DFT results

Compound; Space group; Case; Theory; Remark; Result
hexagonal In2GaAlO6; #187; -; r2SCAN+D4; -; "theoretical maximum gap around the Fermi energy 2.567 eV; theoretical E_gap (HOMO-LUMO) 2.567 eV"
tetragonal SnPb3O4; #107; two-dimensional (2D) nanosheet, 2 layers thick; HSE06@PBE; doubtful; valence band maximum below the vacuum level 4.2 eV